A (001) slab of Cu1 Ge1 Ti1 [I4/mmm, no. 139] (t_film = 13.0 Å) was studied in DFT-LDA, where its work function equals 3.7 eV.
A (10-10) slab of Ni1 Si2 Sr1 [R-3m, no. 166] (t_film = 5.6 Å) was studied in TM, where its work function equals 3.4 eV.
The (110) surface of Ta3Pt4 [I4/mmm] (7.1 Å film) was studied in HSE, where its work function equals 4.8 eV.
Within GGA-PBEsol, a (101) slab of Ca1 Pd4 Sn2 [I4/mcm, no. 140] (t_film = 14.5 Å) is found to have a work function of 4.2 eV.
Within SG4, a (001) slab of Mo3 Nb1 V1 [Cmcm, no. 63] (t_film = 8.8 Å) is found to have a work function of 4.4 eV.
Within GGA-PBEsol, a (100) film of B2 Ir1 Ni3 (approx. thickness: 11 Å, orientation: {111} (parent cubic basis), substitution: Rh for outermost Ir) is found to have a work function of 5.0 eV.
Within GGA-PBEsol, a (100) film of Ca1 Ga1 Si1 Zn2 (about 8 Å thick, orientation given in the ordered crystal's axes, with strontium in place of the outermost calcium) is found to have a work function of 3.7 eV.
Within HSE, the (0001) surface of Li2ZnSi [P63/mmc] (16.3 Å film) (remark: doubtful) is found to have a work function of 2.3 eV.
The (101) surface of Co2Fe [I4/mcm] (5.1 Å film) was studied in GGA-PBEsol, where its work function equals 4.5 eV.
Within HSE, a (001) slab of Ni5 Ru1 [Pmmn, no. 59] (t_film = 10.0 Å) is found to have a work function of 4.0 eV.
The (110) surface of Zr3Mn2Zn [P4/mmm] (9.0 Å film) was studied in WC, where its work function equals 3.6 eV.
Within HSE, a (10-10) slab of Cu1 Fe2 Rh3 [P-3m1, no. 164] (t_film = 3.6 Å) is found to have a work function of 4.2 eV.
The (010) surface of HgSn3SbAs [P21/m] (8.2 Å film) was studied in BEEF-vdW, where its work function equals 4.4 eV.
A (100) slab of Fe1 S2 Tl1 [C2/m, no. 12] (t_film = 10.1 Å) was studied in mBEEF (remark: not the ground state; doubtful), where its work function equals 4.3 eV.
A (110) slab of Al3 Co2 Nb1 [P4/mmm, no. 123] (t_film = 8.0 Å) was studied in r²SCAN, where its work function equals 4.6 eV.
A (100) slab of Al5 W2 [P4/mbm, no. 127] (t_film = 4.6 Å) was studied in HSE, where its work function equals 4.5 eV.
A (100) film of CeCoGe3 (about 11 Å thick) was studied in r²SCAN, where its work function equals 4.1 eV.
Within HSE, a (110) slab of Al1 Pd1 Rh1 Zn1 [P4mm, no. 99] (t_film = 10.7 Å) is found to have a work function of 4.8 eV.
Within DFT-LDA, a (100) slab of Pb2 U1 [Cmmm, no. 65] (t_film = 9.0 Å) (remark: doubtful) is found to have a work function of 4.1 eV.
Within r²SCAN, a (110) slab of Co1 Mn4 Ti5 [P4/mmm, no. 123] (t_film = 6.2 Å) (remark: doubtful) is found to have a work function of 4.4 eV.
Within DFT-LDA, a (110) film of Sc4 Sr1 Zn5 (about 7 Å thick, orientation given in the ordered crystal's axes, with calcium in place of the outermost strontium) is found to have a work function of 3.1 eV.
Within HSE, a (100) slab of Al4 Cu1 Ni1 Ru2 [I4mm, no. 107] (t_film = 4.0 Å) is found to have a work function of 4.7 eV.
Within WC, the (110) surface of Ti2NbCN2 [I4mm] (4.3 Å film) is found to have a work function of 2.9 eV.
Within BEEF-vdW, a (100) film of Au1 Pd1 Sb2 Sn6 (with a thickness of about 12 Å, orientation given in the ordered crystal's own axes) is found to have a work function of 4.3 eV.